We ran DFT (r2SCAN) on tetragonal MnNi2CuN (space group #123) and found that its unscreened Drude plasma energy is 2.30 eV, its lowest of the three principal unscreened plasma energies is 2.24 eV, its ħω of the lowest plasmon is 11.98 eV, its absorptance averaged over the solar spectrum in the opaque limit is 49 %, its daylight transmittance of a 10 nm film is 32 % and its hyperbolic bandwidth is 0.00 eV.